DFT results

We ran PBEsol on HSE06 geometries on a Fe interstitial complexed with a substitutional In dopant (Feᵢ–In_Si) in Si (charge +1, spin 2, about Cs symmetry, nucleus: Si with 4 Si at 2.35 to 2.40 Å and 1 Fe at 2.74 Å, 2.74 Å from the atom with the most spin, mean of 2 alike) (remark: another electronic state than HSE06's; not a gapped ground state in this method) and found that its Voronoi spin population of the atom is 0.028 electrons. When a N vacancy complexed with P on the Si site (V_N–P_Si) in beta-Si₃N₄ (P6₃/m) (charge +1, spin 1/2, on the N site with 3 Si at a mean 1.74 Å, about C1 symmetry, nucleus: P with 3 N at 1.68 Å, part of the defect and with the most spin) is calculated with PBEsol on HSE06 geometries (remark: this charge is never the stable one), the Voronoi spin population of the atom is 0.263 electrons. We ran r2SCAN on HSE06 geometries on Ru on the Hf site (Ru_Hf) in m-HfO₂ (charge -3, spin 1/2, about C1 symmetry, nucleus: O with 3 Hf at 2.04 to 2.13 Å, 3.14 Å from the atom with the most spin) (remark: this charge is never the stable one) and found that its Voronoi spin population of the atom is 0.005 electrons. When a Si vacancy complexed with F on the C site (V_Si–F_C) in 4H-SiC (4H polytype, charge -2, spin 1/2, on the hexagonal site of Si and the quasi-cubic site of C, about C1 symmetry, nucleus: Si with 4 C at 1.83 to 1.92 Å, 1.83 Å from the atom with the most spin) is calculated with PBEsol on HSE06 geometries, the Voronoi spin population of the atom is 0.014 electrons. When C on O's site in alpha-quartz SiO2 (P3221) (charge +1, spin 1/2, about C1 symmetry, nucleus: Si with 3 O at 1.58 to 1.86 Å and 1 C at 1.84 Å, part of the defect, 1.84 Å from the atom with the most spin) is calculated with hybrid DFT (HSE06) (remark: this charge is never the stable one), the Voronoi spin population of the atom is 0.019 electrons, the atomic s spin population ρs (PAW sphere) is -0.006 electrons, the spin-up minus spin-down p occupation in the atom's PAW sphere is -0.001 electrons and the d contribution to the site's PAW-sphere spin magnetisation is 0.009 electrons.